DFT results

elementary step SiH3Cl(ads) → SiH3(ads) + Cl(ads) on PF3-precovered (2.9 nm⁻²) δ-Ni2Si(100) with Ni termination, indexed in the b < a < c setting, 1.05 nm² cell / rev-vdW-DF2 (remark: not checked against measurements; an adsorbed state may be short-lived; it may split as it lands; the layer rearranges into a higher form than its reference, and a lower one may exist) / reaction energy E_rxn, non-interacting separate adsorbates: -0.42 eV